Calculated properties

r2SCAN+rVV10 predicts that a surface Hf atom (bonded to 4 F and 4 O; 2.2 Å below the adsorbate-free surface's top heavy atom) beside intact adsorbed NH3 on fluorinated monoclinic HfO2(-111) surface (18.3 F/nm²) (adsorbed at a surface density of 0.76 × 10¹⁴ per cm²) (remark: the surface is metastable, as it has a lower form; a bond of the surface opens) has a distance from Hf to its nearest bonded F neighbour of 1.91 Å, a maximum bond distance r_max(Hf–F) of 2.21 Å, a distance from Hf to its nearest bonded O neighbour of 2.10 Å and a maximum bond distance r_max(Hf–O) of 2.39 Å.